DFT results

## CsLaCdS$_3$ in Cmcm, No. 63
r2SCAN+rVV10 results
electron effective mass m*: 0.38 mₑ

## Sr$_2$CaBiO$_6$ in P2$_1$/c, No. 14
HSE06 hybrid DFT results
theoretical band-gap energy: 0.2 eV

## Sr$_6$IrPd in C2/m, No. 12
r2SCAN+rVV10 results
CIE L*: 78
redness (a*): -4
colour coordinate b*: 15
chroma C*: 15

## AgNi$_2$AuO$_4$ in P$\bar{6}$m2, No. 187
r2SCAN+U results
Ag 4d electron count per atom (filled states): 9.6
centre of gravity of the occupied Ag 4d states with respect to the Fermi energy: -3.88 eV
Ni 3d electron count per atom (filled states): 8.1
centre of gravity of the occupied Ni 3d states with respect to the Fermi energy: -3.42 eV
Au 5d electron count per atom (filled states): 9.3
centre of gravity of the occupied Au 5d states with respect to the Fermi energy: -3.91 eV

## CsMn2GeI8 in C2/m
r2SCAN+U+rVV10 results
magnitude of the Mn quadrupole coupling constant: 23.9 MHz
highest-frequency Mn NQR line: 6.79 MHz
electric field gradient V$_{zz}$ at Ge: -1.35 ×10²¹ V/m²
Ge-site field-gradient asymmetry parameter: 0.09
magnitude of the Ge quadrupole coupling constant: 6.39 MHz
highest-frequency Ge NQR line: 1.06 MHz

## CaLaAgSe$_3$ in Cmcm, No. 63
r2SCAN + SOC results
split-off energy Δ$_{so}$: 0.24 eV
VB spin splitting: 0.00 meV
valence-band spin-splitting constant: 0.00 eV Å
spin splitting of the conduction band: 0.00 meV
linear spin-splitting coefficient of the conduction band: 0.00 eV Å

## CrTeSe$_4$ in P2/m, No. 10
r2SCAN+rVV10 results
fractional change in magnetic moment per fractional change in volume: 0.44
incompressibility K: 25.6 GPa

## CsFeGaF6 in C2
r2SCAN+U results
Fe magnetic moment: 3.50 μB

## CaNi$_6$In$_6$ in Immm, No. 71
r2SCAN meta-GGA results
net spin moment: 0.0 μB per atom

## K3Sm2ErTe6 in C2/m
r2SCAN+rVV10 shifted to the HSE06 gap results
refractive index in the long-wavelength limit: 2.50
high-frequency relative permittivity: 6.26
589 nm refractive index: 2.81
Δn (long-wavelength limit): 0.180
birefringence at 589 nm: 0.330
direct absorption onset at α = 1 μm⁻¹: 2.79 eV

## SrTb$_2$O$_4$ in Pnma, No. 62
r2SCAN shifted to the HSE06 gap results
remark: 4f levels left out
direct absorption onset at α = 1 μm⁻¹: 5.78 eV
theoretical offset of the absorption onset above the band gap: 0.61 eV
direct absorption onset at α = 10 μm⁻¹: 6.25 eV
α at 589 nm (direct transitions only): 0.00 per μm
theoretical maximum power conversion efficiency of a 0.5 μm thick solar cell from direct absorption: 0.0 %

## langasite-type Sr$_3$Ga$_3$TaSi$_2$O$_{14}$
r2SCAN meta-GGA results
E_above_hull: 0.0 meV per atom
cohesive energy per atom: 6.01 eV/atom
ρ$_{calc}$: 5.11 g/cm³
ΔE$_f$ with SOC: -2.925 eV/atom
expt.: density 5.12 g/cm³ (langasite type, single crystal, 298 K)

## Rb$_2$Ag$_2$ZrSe$_2$S$_2$ in C2, No. 5
r2SCAN+rVV10 results
E_above_hull: 33 meV per atom
cohesive energy per atom: 3.99 eV/atom
ρ$_{calc}$: 4.59 g/cm³

## C$_{18}$H$_{24}$CdN$_{10}$O$_6$ in P$\bar{1}$, No. 2
r2SCAN+rVV10 results
shortest C–H bond length: 1.08 Å
shortest O–N bond length: 1.24 Å
shortest C–N bond length: 1.33 Å
shortest Cd–N bond length: 2.33 Å

## SrAgP in I4$_1$md, No. 109
r2SCAN meta-GGA results
electric field gradient V$_{zz}$ at P: -4.50 ×10²¹ V/m²
P-site field-gradient asymmetry parameter: 0.12

## Rb2IrBr2F4 in I4/mmm
r2SCAN shifted to the HSE06 gap results
theoretical offset of the absorption onset above the band gap: 3.00 eV
direct absorption onset at α = 10 μm⁻¹: 4.98 eV
α at 589 nm (direct transitions only): 0.30 per μm
theoretical maximum power conversion efficiency of a 0.5 μm thick solar cell from direct absorption: 3.9 %

## Cu$_2$TaF$_8$ in P$\bar{3}$m1, No. 164
r2SCAN+U results
Cu 3d electron count per atom (filled states): 9.5
centre of gravity of the occupied Cu 3d states with respect to the Fermi energy: -2.84 eV
Ta 5d electron count per atom (filled states): 2.0
centre of gravity of the occupied Ta 5d states with respect to the Fermi energy: -8.13 eV
F 2p electron count per atom (filled states): 5.6
centre of gravity of the occupied F 2p states with respect to the Fermi energy: -6.11 eV

## CdHfSiO5 in C2/c
r2SCAN + SOC results
VB spin splitting: 0.00 meV
valence-band spin-splitting constant: 0.00 eV Å
spin splitting of the conduction band: 0.00 meV
linear spin-splitting coefficient of the conduction band: 0.00 eV Å

## Ca$_2$CuGe$_3$ in Pmm2, No. 25
r2SCAN meta-GGA results
ħω_p: 3.20 eV
square root of the mean-square Fermi velocity: 5.59 ×10⁵ m/s
λ × ρ$_0$: 28.5 ×10⁻¹⁶ Ω m²
minimum plasma energy ħω_p: 2.85 eV
highest plasma frequency ω$_p$ in any direction: 3.43 eV
ρλ product along the best axis: 25.9 ×10⁻¹⁶ Ω m²

## MgZr4 in I4/m
r2SCAN meta-GGA results
incompressibility K: 80.0 GPa

## Ni$_8$Ge$_2$B$_3$ in Pmmn, No. 59
r2SCAN meta-GGA results
ħω_p (intraband, unscreened): 2.84 eV
minimum Drude plasma frequency over polarization directions: 2.62 eV
lowest plasmon frequency: 22.03 eV
LSPR quality factor −ε′/ε″ (λ = 633 nm): 0.09
solar energy absorption of an opaque layer: 42 %
T$_{vis}$ of a 10 nm film: 22 %

## Rb$_3$V$_2$Cl$_2$F$_5$ in I4/mmm, No. 139
r2SCAN+U shifted to the HSE06 gap results
direct absorption onset at α = 1 μm⁻¹: 5.60 eV
theoretical offset of the absorption onset above the band gap: 1.11 eV
direct absorption onset at α = 10 μm⁻¹: 5.93 eV
α at 589 nm (direct transitions only): 0.00 per μm
theoretical maximum power conversion efficiency of a 0.5 μm thick solar cell from direct absorption: 0.0 %

## DyTiGe in P4/nmm, No. 129
r2SCAN meta-GGA results
Ge 4p electron count per atom (filled states): 3.3
centre of gravity of the occupied Ge 4p states with respect to the Fermi energy: -2.40 eV

## Pd6Pt2Bi in C2/m
r2SCAN meta-GGA results
reflectance (λ = 450 nm): 60 %
reflectance (λ = 550 nm): 64 %
reflectance (λ = 633 nm): 67 %
reflectance (λ = 650 nm): 67 %